First-principles data

RuF on O/Ru(0001) at an O precoverage of 11.8 atoms/nm² (1.02 nm² cell) was studied in rev-vdW-DF2, where its shortest adsorbate-surface Ru-Ru bond length equals 2.52 Å and its Ru–F bond distance in the adsorbate equals 1.85 Å.